crystal, symmetry, case, functional, remark, γ_surf [J/m^2]
(100)-oriented Ag2 Na1 surface, Fd-3m, -, r2SCAN, -, 0.69
Au2InGaTe4, Pccm, (010) surface, r2SCAN, -, 0.06
WMo2Sb4AsTe2, I4/mmm, (211) surface, r²SCAN+rVV10, -, 1.28
(111)-oriented Au1 Cl6 Ge2 Li1 surface, Pa-3, -, r2SCAN, -, 0.12
MgSiO3, Pbcn, (001) surface, r2SCAN, -, 1.29
(010)-oriented Cu3 Gd2 Mn2 Ni5 surface, Cmc2_1, -, r2SCAN, -, 1.77
(10-11)-oriented Cl12 Mn1 V5 surface, P-3m1, -, r²SCAN+U+rVV10, may be polar, 0.71
KCoPt2O6, P-31m, "(0001) surface, no spin", r²SCAN+U, -, 0.38